First-principles data

Compound & Case & Functional & Remark & Result \\
\hline
the reaction H2* + Cl* → HCl* + H* on Rh(111) precovered with 6.0 I per nm² & 1.01 nm² cell & r2SCAN+rVV10//rev-vdW-DF2 & the same calculation in rev-vdW-DF2 missed its lab check on clean surfaces' barriers; DFT didn't follow the whole path; the slab's lower magnetic state isn't used & energy barrier measured from the isolated adsorbed reactants 1.23 eV; ETS − E(separately adsorbed products) 0.79 eV \\
elementary step CH3C(C)C(CH)CH3* + O* → CH3C(C)C(C)CH3* + OH* on Ru(0001) & - & optB88-vdW//rev-vdW-DF2 & the same calculation in rev-vdW-DF2 missed its lab check & energy barrier measured from the isolated adsorbed reactants 1.55 eV \\